Computed values

Compound & Symmetry & System & Theory & Remark & Result & measured \\
\hline
Re3Se4Cl & P-1 & sheet, 1 layer & PBE+D3(BJ) & - & electron affinity 5.17 eV & - \\
Pt4SSe7 & - & V substituting for Pt (site 1 of 3) in a sheet, 1 in 8 & DFT-PBEsol & - & net spin moment of the cell 1 μB; largest spin moment on one atom 1.055 μB & - \\
SnSb₂Se₂Te₂ & R3m, #160 & ultrathin sheet, 1L & DFT-HSE06 & doubtful & ionization potential 4.90 eV & - \\
HfTi₂Nb₃CN₅ & Cm, #8 & - & MACE-MPA-0 (machine-learned potential) & - & bulk modulus 261 GPa & - \\
GaAlN2 & P3m1 & (11-20) surface, 7.9 Å film & DFT-PBEsol & - & electron affinity 3.60 eV & - \\
Ag₃InBi₂O₆ & C2/m, #12 & - & DFT-PBEsol & - & density 7.811 g/cm³; mean distance to the nearest neighbour 2.111 Å; lattice constant a 6.084 Å; lattice constant b 10.59 Å; lattice constant c 6.614 Å; β of the conventional cell 108.1 ° & - \\
tetragonal tungstic oxide & P4/nmm, #129 & - & DFT-r2SCAN & - & bulk modulus 165 GPa & WO3 (P21/c): bulk modulus = 27 GPa \\
platinum(IV) sulfide (PtS₂) & - & Al at the Pt position in a sheet, x_Al = 8.33% & DFT-PBE & - & work function 6.33 eV & - \\